Crystal & Symmetry & Method & Calculated band gap [eV] & measured \\
\hline
gallium(III) phosphide & - & GW (G₀W₀@PBEsol) & 2.00 & band gap 2.35 eV (zincblende, 0 K) \\
Ca2SeSO6 & Pmn21 & HSE06@PBE & 5.76 & - \\